DFT results

According to GGA-PBEsol, the (10-11) surface of Ag4Te3 (space group R-3m) (3.6 Å film) has an average nearest-neighbour interatomic distance of 2.629 angstrom, a film thickness measured between the outermost atomic centers of 3.506 angstrom and a minimum atomic pair distance r_min of 2.604 angstrom. According to GGA-PBE, a (11-20)-oriented ordered Cs0.5Na0.5F surface (space group R-3m) (film thickness 5.7 Å) has an average nearest-neighbour interatomic distance of 2.466 angstrom, a film thickness measured between the outermost atomic centers of 4.413 angstrom and a minimum atomic pair distance r_min of 2.250 angstrom. According to r2SCAN+D3(BJ), a sheet of TaSn3Se8 (space group C2/m) (1 layer) has an average nearest-neighbour interatomic distance of 2.646 angstrom, a geometric thickness (center to center of the outermost atoms) of 3.163 angstrom, a unit-cell parameter a of 6.639 angstrom and a lattice constant b of 7.592 angstrom. At the r²SCAN level, the (11-20) surface of Al2O3 (space group R3m) (7.5 Å film) shows an average nearest-neighbour interatomic distance of 1.788 angstrom, a film thickness measured between the outermost atomic centers of 7.185 angstrom and a minimum atomic pair distance r_min of 1.698 angstrom. According to GGA-PBE, a (100)-oriented VTi3CN surface (space group Imm2) (film thickness 6.1 Å) has an average nearest-neighbour interatomic distance of 2.008 angstrom, a film thickness measured between the outermost atomic centers of 4.332 angstrom and a minimum atomic pair distance r_min of 1.884 angstrom. According to GGA-PBEsol, a (110)-oriented BeTe surface (space group F-43m) (film thickness 17.8 Å) has an average nearest-neighbour interatomic distance of 2.406 angstrom, a film thickness measured between the outermost atomic centers of 16.20 angstrom and a minimum atomic pair distance r_min of 2.364 angstrom. According to GGA-PBEsol, a (100)-oriented VRuO4 surface (space group Cmmm) (film thickness 9.8 Å) has an average nearest-neighbour interatomic distance of 1.879 angstrom, a film thickness measured between the outermost atomic centers of 8.927 angstrom and a minimum atomic pair distance r_min of 1.775 angstrom. At the GGA-PBEsol level, a (110)-oriented rock-salt EuO surface (film thickness 7.0 Å) shows an average nearest-neighbour interatomic distance of 2.310 angstrom, a film thickness measured between the outermost atomic centers of 5.329 angstrom and a minimum atomic pair distance r_min of 2.263 angstrom. According to GGA-PBE, the (10-10) surface of Al6As5P (space group P31m) (12.0 Å film) has an average nearest-neighbour interatomic distance of 2.426 angstrom, a film thickness measured between the outermost atomic centers of 10.47 angstrom and a minimum atomic pair distance r_min of 2.374 angstrom. At the PBE+D3(BJ) level, a two-dimensional crystal of ordered Cd0.5Zn0.5Cl2 (space group C2/m) (1 monolayer) shows an average nearest-neighbour interatomic distance of 2.511 angstrom, a geometric thickness (center to center of the outermost atoms) of 2.883 angstrom, a unit-cell parameter a of 3.680 angstrom and a lattice constant b of 6.432 angstrom. According to GGA-PBEsol, a (010)-oriented C54 TiSi2 surface (space group Fddd) (film thickness 8.2 Å) has an average nearest-neighbour interatomic distance of 2.493 angstrom, a film thickness measured between the outermost atomic centers of 7.083 angstrom and a minimum atomic pair distance r_min of 2.482 angstrom. At the GGA-PBE level, a (100)-oriented Au2LaSi2 surface (space group I4/mmm) (film thickness 4.4 Å) shows an average nearest-neighbour interatomic distance of 2.652 angstrom, a film thickness measured between the outermost atomic centers of 2.345 angstrom and a minimum atomic pair distance r_min of 2.530 angstrom.